DFT results

When RbTlInCl3 in #12 is calculated with r²SCAN+rVV10, the cell volume per atom is 31.7 Å^3/atom.

We ran r²SCAN+rVV10 on LaSe2 in #129 and found that its cell volume per atom is 25.6 Å^3/atom.